1. Al2 Ni1 Zn1 (Fm-3m, no. 225): r²SCAN formation energy -0.20 eV/atom
2. sphalerite-type cadmium(II) telluride: r²SCAN formation energy -0.57 eV/atom; vs experimental value: formation enthalpy -92.5 kJ/mol (single crystal, 298 K)